With SCAN0, we obtain for Pb substituting for In in ScInS2 (R-3m) (1 in 7) a computed HOMO-LUMO gap of 0.000 eV.

With hybrid DFT (HSE06), we obtain for the point defect Ti(Be)^{0} in B2 TiBe (supercell of 64 atoms) a computed HOMO-LUMO gap of 0.000 eV and a largest atomic spin magnetic moment of 1.450 Bohr magnetons.